LuWB4 (lutetium tungsten boride) [No. 55], temperature: 300 by Boltzmann equation in r2SCAN → lattice thermal conductivity (κxx + κyy + κzz)/3 at room temperature (r2SCAN, BTE) 33.18 W/(m K), lattice contribution to the thermal conductivity along the least conducting axis at room temperature, calculated by solving the BTE with the r²SCAN functional 27.31 W/(m K), max-to-min anisotropy ratio of the phonon thermal conductivity at room temperature from r²SCAN BTE calculations 1.48, mean relative phonon linewidth at room temperature (BTE, r2SCAN) 0.38 %, off-diagonal share of the lattice thermal conductivity at room temperature from r2SCAN Boltzmann transport 0.71 %
Si3B4O12 [No. 1] by r2SCAN+rVV10 → heat of formation -2.75 eV/atom
ZnTiN2 (zinc titanium nitride) [No. 156] by GGA-PBEsol → net spin moment 0.00 Bohr magnetons per atom
Y2MgHf6O16 (yttrium magnesium hafnium oxide) [No. 148] by HSE06 → calculated direct band gap 5.93 eV, calculated band gap with SOC 5.90 eV